Calculated properties

HSE06 predicts that monoclinic MgB2O4 (P2_1/c) has a calculated lowest direct bandgap of 8.18 eV.
HSE06 gives Tb(SH)S (P21/m) (remark: 4f levels left out) a calculated lowest direct bandgap of 3.04 eV.
r2SCANh predicts that rhombohedral GaCdSbS (R3m) has a calculated lowest direct bandgap of 0.99 eV, a calculated band gap with SOC of 0.78 eV, a D_calc of 5.17 g/cm^3 and a decomposition energy ΔEd (compound minus competing phases) of 14 meV atom⁻¹.
HSE06 predicts that Rb3FeO3 (C2/m) has a calculated lowest direct bandgap of 3.53 eV.